SiH2I2 on fluorinated wurtzite ZnO(10-10), surface F density 11.9 × 10¹⁴ cm⁻², coverage 0.75 per nm², reacted: split into SiH2FI (with F from the surface, unbound) and I (on Zn), 1 I-Si bond opened
functional: ωB97M-V//r2SCAN+rVV10
remark: not checked against measurements; the surface is metastable, as it has a lower form; other products may be lower
reaction energy for chemisorption from the gas, with reaction at the surface (negative = exothermic): -1.99 eV

SiMe2Cl2 adsorbed on bare Rh(111), coverage 1.01 per nm², reacted: split into SiC2H6Cl (on Rh) and Cl (on Rh), 1 Si-Cl bond opened
functional: vdW-DF2
remark: the same calculation in r2SCAN+rVV10 missed its lab check; other products may be lower
reaction energy for chemisorption from the gas, with reaction at the surface (negative = exothermic): -1.17 eV

1,3-dimethylimidazol-2-ylidene adsorbed on 4H-SiC(0001), with one OH on each top Si atom, coverage 1.02 per nm², reacted: C5H9N2 (with H from the surface, unbound)
functional: r2SCAN+rVV10
remark: not checked against measurements; an idealized termination; other products may be lower
reaction energy for chemisorption from the gas, with reaction at the surface (negative = exothermic): -0.98 eV

MoO2Cl2 adsorbed on Si(111)-(1×1)-H with monolayer H termination of the top Si atoms, coverage 0.87 per nm², reacted: split into MoOCl2 (on H and Si) and O (on Si), 1 Mo-O bond opened
functional: HSE06-D3//r2SCAN+rVV10
remark: not checked against measurements; other products may be lower
reaction energy for chemisorption from the gas, with reaction at the surface (negative = exothermic): -0.95 eV

ZnEt2 adsorbed on fluorinated rutile TiO2(110), with 5.2 terminal F and 5.2 bridging F per nm², coverage 0.87 per nm², reacted: its Zn on 2 F and 1 O, rearranged, and in the adsorbate 1 Zn-C bond opened and 1 Zn-H and 1 C-C bonds formed
functional: RPBE-D3//r2SCAN+rVV10
remark: not checked against measurements; depends on the slab's thickness; the surface is metastable, as it has a lower form; other products may be lower
reaction energy for chemisorption from the gas, with reaction at the surface (negative = exothermic): -2.06 eV

HCl adsorbed on amorphous HfO2 with 6.7 F per nm², coverage 0.84 per nm², reacted: split into Cl (on Hf) and H (on O), 1 Cl-H bond opened
functional: HSE06-D3//r2SCAN+rVV10
remark: not checked against measurements; one small patch, and a learned potential made the glass; the surface is metastable, as it has a lower form; other products may be lower
reaction energy for chemisorption from the gas, with reaction at the surface (negative = exothermic): -1.50 eV

MeSH adsorbed on bare NiSi(010), in the setting Pnma, whose b is the shortest axis, coverage 0.89 per nm², reacted: split into CH3S (on Si) and H (on Si), 1 S-H bond opened
functional: rev-vdW-DF2
remark: not checked against measurements; the thin slab distorts; the surface is metastable, as it has a lower form; other products may be lower
reaction energy for chemisorption from the gas, with reaction at the surface (negative = exothermic): -2.07 eV

W(110) with adsorbed WOCl4 and no other surface species or termination layer, coverage 0.88 per nm², reacted: split into WOCl (on W) and 3 × Cl (on W), 3 W-Cl bonds opened
functional: rev-vdW-DF2
remark: the same calculation in r2SCAN+rVV10 missed its lab check; other products may be lower
reaction energy for chemisorption from the gas, with reaction at the surface (negative = exothermic): -7.22 eV

ClF3 on α-cristobalite SiO2(101) with 4.9 single silanols per nm², coverage 0.61 per nm², reacted: split into OHF2Cl (with OH from the surface, unbound) and F (on Si), 1 Cl-F bond opened
functional: r2SCAN+rVV10
remark: this method missed its lab check; other products may be lower
reaction energy for chemisorption from the gas, with reaction at the surface (negative = exothermic): -1.06 eV

(benzene)(1,3-cyclohexadiene)ruthenium adsorbed on Si0.5Ge0.5(100)-(2×1), with one H on each dimer atom, coverage 0.82 per nm², reacted: RuC12H15 (with H from the surface, on Si), 3 Ru-C bonds opened
functional: HSE06-D3//r2SCAN+rVV10
remark: not checked against measurements; one random arrangement of the alloy; other products may be lower
reaction energy for chemisorption from the gas, with reaction at the surface (negative = exothermic): -0.71 eV

H2S adsorbed on bare IrO2(110), coverage 0.83 per nm², reacted: split into SH (on Ir) and H (on O), 1 S-H bond opened
functional: vdW-DF2
remark: the same calculation in r2SCAN+rVV10 missed its lab check; the thin slab distorts; other products may be lower
reaction energy for chemisorption from the gas, with reaction at the surface (negative = exothermic): -2.38 eV

SiCl4/m-ZrO2(-111), hydroxylated (terminal OH: 2.3 nm⁻², bridging OH: 2.3 nm⁻², H2O: 2.3 nm⁻²), coverage 0.75 per nm², reacted: split into SiCl3 (on O) and Cl (on Zr), 1 Si-Cl bond opened
functional: ωB97M-V//r2SCAN+rVV10
remark: not checked against measurements; other products may be lower
reaction energy for chemisorption from the gas, with reaction at the surface (negative = exothermic): -2.46 eV

Ta(NMe2)5 adsorbed on bare Ge(100), with buckled dimers (p(2×2)), coverage 0.78 per nm², reacted: split into TaC8H24N4 (on Ge) and C2H6N (on Ge), 1 Ta-N bond opened
functional: r2SCAN+rVV10
remark: this method missed its lab check; other products may be lower
reaction energy for chemisorption from the gas, with reaction at the surface (negative = exothermic): -2.09 eV

Br2 adsorbed on bare CoSi2(111), ending in a Si-Co-Si trilayer, coverage 0.91 per nm², reacted: split into 2 × Br (on Co and Si), 1 Br-Br bond opened
functional: vdW-DF2
remark: not checked against measurements
reaction energy for chemisorption from the gas, with reaction at the surface (negative = exothermic): -2.61 eV

acetic acid adsorbed on bare bixbyite Y2O3(111), coverage 0.52 per nm², reacted: split into C2H3O2 (on Y) and H (on O), 1 O-H bond opened
functional: ωB97M-V//r2SCAN+rVV10
remark: other products may be lower
reaction energy for chemisorption from the gas, with reaction at the surface (negative = exothermic): -3.64 eV

HfCl4 adsorbed on GaN(10-10), with one F on each top Ga and one H on each top N, coverage 1.01 per nm², reacted: HfFCl4 (with F from the surface, on F and Ga)
functional: r2SCAN+rVV10
remark: not checked against measurements; other products may be lower
reaction energy for chemisorption from the gas, with reaction at the surface (negative = exothermic): -1.72 eV